With DFT-r2SCAN, we obtain for orthorhombic In5MgNi6 (Immm, No. 71) a resistivity times mean free path along worst axis of 10.6 ×10⁻¹⁶ Ω m². Calculations on hexagonal ordered PtIn0.5Al0.5 (P63/mmc, No. 194) with DFT-r2SCAN yield a resistivity times mean free path along worst axis of 18.8 ×10⁻¹⁶ Ω m². Calculations on Ba2Ag4ZnGa3 (P-4m2) with DFT-r2SCAN yield a resistivity times mean free path along worst axis of 21.9 ×10⁻¹⁶ Ω m². Calculations on tetragonal Ru4Sc5Zr (P4/mmm, No. 123) with DFT-r2SCAN yield a resistivity times mean free path along worst axis of 18.3 ×10⁻¹⁶ Ω m² and a spin polarisation of current of 1 %. Calculations on tetragonal Pt6SbSn (P4/mmm, No. 123) with DFT-r2SCAN yield a resistivity times mean free path along worst axis of 32.8 ×10⁻¹⁶ Ω m². Calculations on orthorhombic NbTaVW (Pmmm, No. 47) with DFT-r2SCAN yield a resistivity times mean free path along worst axis of 13.7 ×10⁻¹⁶ Ω m². With DFT-r2SCAN, we obtain for tetragonal CrRhTa2 (P4/mmm, No. 123) a resistivity times mean free path along worst axis of 12.9 ×10⁻¹⁶ Ω m². Calculations on tetragonal Ni2Ti3W (P4/mmm, No. 123) with DFT-r2SCAN yield a resistivity times mean free path along worst axis of 15.1 ×10⁻¹⁶ Ω m². With DFT-r2SCAN, we obtain for rhombohedral Hf3Ir4Mg (R-3m, No. 166) a resistivity times mean free path along worst axis of 11.8 ×10⁻¹⁶ Ω m² and a spin polarisation of current of 47 %. With DFT-r2SCAN, we obtain for orthorhombic Cu3Ga5La2 (Ibam, No. 72) a resistivity times mean free path along worst axis of 17.4 ×10⁻¹⁶ Ω m². With DFT-r2SCAN, we obtain for Ba4SrAu4 (C2/m) a resistivity times mean free path along worst axis of 33.1 ×10⁻¹⁶ Ω m². Calculations on AgMg2SnSe4 (I-42m) with r²SCAN+rVV10 yield a resistivity times mean free path along worst axis of 160 ×10⁻¹⁶ Ω m² and a spin polarisation of current of -27 %.